According to SevenNet-l3i5 (machine-learned potential), YSc2GaN4 in I4/mmm, tetragonal has a c44 of 114.2 GPa, a Poisson's ratio (Voigt–Reuss–Hill average) of 0.256, a polycrystalline longitudinal elastic wave velocity vl of 8.005 km/s, a transverse elastic wave velocity in the polycrystal of 4.587 km/s and a Debye temperature from elastic wave velocities of 661.7 K.